low-density non-crystalline SiO₂, reaction Si-O + NH3 → Si-NH2 + H-O of one molecule with one Si-O bond, at one 1.63 Å bond picked for a low transition state, with the attacked Si bonded to 4 O, and the leaving O to 2 Si at an angle of 125° to the bond, in the product / r2SCAN+rVV10 (remark: the glass is a bond-switching model) / Bader effective charge of the Si being attacked 3.22 e / Bader effective charge of the departing O atom -1.53 e / q_Bader(N of the molecule) -1.62 e / q_Bader(transferred H) 0.66 e
a-SiOCN containing 11 at.% H (Si₄₀O₄₀N₁₈C₁₀H₁₄ cell), reaction Si-C + H2S → Si-SH + H-C of one molecule with one Si-C bond, at one 2.03 Å bond picked for a low transition state, with the attacked Si bonded to 1 O, 1 N and 2 C, and the leaving C to 4 Si at angles of 99°, 115° and 116° to the bond, with the molecule beside it, before it reacts / r2SCAN+rVV10 (remark: the glass is a bond-switching model) / Bader effective charge of the Si being attacked 2.93 e / Bader effective charge of the departing C atom -2.69 e / q_Bader(S of the molecule) -0.03 e / q_Bader(transferred H) 0.03 e
porous organosilicate glass (SiCOH) with a CH3:Si ratio of 2:3 (Si₂₇C₁₈O₄₅H₅₄ model), reaction Si-O + CH3OH → Si-OCH3 + H-O of one molecule with one Si-O bond, at one 1.61 Å bond picked for a low transition state, with the attacked Si bonded to 4 O, and the leaving O to 2 Si at an angle of 148° to the bond, in the product / r2SCAN+rVV10 (remark: the glass is a bond-switching model) / Bader effective charge of the Si being attacked 3.26 e / Bader effective charge of the departing O atom -1.48 e / q_Bader(O of the molecule) -1.39 e / q_Bader(transferred H) 0.66 e
hydrogenated amorphous silicon, with 10% H (modelled as H12Si108), reaction Si-H + HBr → Si-Br + H2 of one molecule with one Si-H bond, at one 1.5 Å bond picked as typical, with the attacked Si bonded to 2 H and 2 Si, and the leaving H to 1 Si, before the molecule comes / r2SCAN+rVV10 (remark: a learned potential made the glass) / Bader effective charge of the Si being attacked 1.39 e / Bader effective charge of the departing H atom -0.64 e
glassy Si₄O₅N₂, reaction Si-N + HBr → Si-Br + H-N of one molecule with one Si-N bond, at one 1.75 Å bond picked for a low transition state, with the attacked Si bonded to 2 O and 2 N, and the leaving N to 3 Si at angles of 115° and 129° to the bond, at the transition state / r2SCAN+rVV10 (remark: a learned potential made the glass; the attacked bond doesn't fully break) / Bader effective charge of the Si being attacked 3.17 e / Bader effective charge of the departing N atom -2.15 e / q_Bader(Br of the molecule) -0.57 e / q_Bader(transferred H) 0.40 e
amorphous hydrogenated silicon carbide (a-SiC:H) containing 42 at.% hydrogen (Si₄₀C₄₄H₆₀ model), reaction Si-H + H2S → Si-SH + H2 of one molecule with one Si-H bond, at one 1.51 Å bond picked as typical, with the attacked Si bonded to 1 H and 3 C, and the leaving H to 1 Si, with the molecule beside it, before it reacts / r2SCAN+rVV10 (remark: the glass is a bond-switching model) / Bader effective charge of the Si being attacked 2.76 e / Bader effective charge of the departing H atom -0.67 e / q_Bader(S of the molecule) 0.09 e / q_Bader(transferred H) -0.05 e
P2O5-SiO2 glass with an atomic ratio Si:P of 8:1 (model composition Si₃₂P₄O₇₄), reaction Si-O + H2S → Si-SH + H-O of one molecule with one Si-O bond, at one 1.63 Å bond picked for a low product, with the attacked Si bonded to 4 O, and the leaving O to 2 Si at an angle of 137° to the bond, at the transition state / r2SCAN+rVV10 (remark: the glass is a bond-switching model) / Bader effective charge of the Si being attacked 3.19 e / Bader effective charge of the departing O atom -1.53 e / q_Bader(S of the molecule) -0.50 e / q_Bader(transferred H) 0.56 e
organosilicate glass (SiCOH) with CH3/Si = 1 (Si₂₂C₂₂O₃₃H₆₆ model), reaction Si-CH3 + CH3OH → Si-OCH3 + CH4 of one molecule with one Si-CH3 bond, at one 1.84 Å bond picked as typical, with the attacked Si bonded to 3 O and 1 C, and the leaving C to 3 H and 1 Si at angles of 110°, 111° and 113° to the bond, before the molecule comes / r2SCAN+rVV10 (remark: the glass is a bond-switching model) / Bader effective charge of the Si being attacked 3.15 e / Bader effective charge of the departing C atom -0.77 e
methyl-terminated OSG (SiCOH) with Me/Si ≈ 0.33 (Si₃₀C₁₀O₅₅H₃₀ cell), reaction Si-O + CH3OH → Si-OCH3 + H-O of one molecule with one Si-O bond, at one 1.62 Å bond picked as typical, with the attacked Si bonded to 4 O, and the leaving O to 2 Si at an angle of 136° to the bond, at the transition state / r2SCAN+rVV10 (remark: the glass is a bond-switching model; the highest of 2 saddles) / Bader effective charge of the Si being attacked 3.26 e / Bader effective charge of the departing O atom -1.54 e / q_Bader(O of the molecule) -1.34 e / q_Bader(transferred H) 0.65 e
glassy TiSi₂O₆, reaction Si-O + NH3 → Si-NH2 + H-O of one molecule with one Si-O bond, at one 1.61 Å bond picked for a low product, with the attacked Si bonded to 4 O, and the leaving O to 1 Si and 1 Ti at an angle of 159° to the bond, with the molecule beside it, before it reacts / r2SCAN+rVV10 (remark: a learned potential made the glass; other bonds change too) / Bader effective charge of the Si being attacked 3.24 e / Bader effective charge of the departing O atom -1.38 e / q_Bader(N of the molecule) -1.46 e / q_Bader(transferred H) 0.48 e
borophosphosilicate glass with a 3:2:14 molar ratio of boron to phosphorus to silicon (model composition Si₂₈B₆P₄O₇₅), reaction Si-O + HCl → Si-Cl + H-O of one molecule with one Si-O bond, at one 1.6 Å bond picked for a low product, with the attacked Si bonded to 4 O, and the leaving O to 1 B and 1 Si at an angle of 140° to the bond, with the molecule beside it, before it reacts / r2SCAN+rVV10 (remark: the glass is a bond-switching model) / Bader effective charge of the Si being attacked 3.28 e / Bader effective charge of the departing O atom -1.63 e / q_Bader(Cl of the molecule) -0.39 e / q_Bader(transferred H) 0.37 e
glassy Y₂Si₂O₇, reaction Si-O + NH3 → Si-NH2 + H-O of one molecule with one Si-O bond, at one 1.64 Å bond picked as typical, with the attacked Si bonded to 4 O, and the leaving O to 2 Si and 1 Y at angles of 101° and 121° to the bond, with the molecule beside it, before it reacts / r2SCAN+rVV10 (remark: a learned potential made the glass; other bonds change too) / Bader effective charge of the Si being attacked 3.22 e / Bader effective charge of the departing O atom -1.63 e / q_Bader(N of the molecule) -1.53 e / q_Bader(transferred H) 0.52 e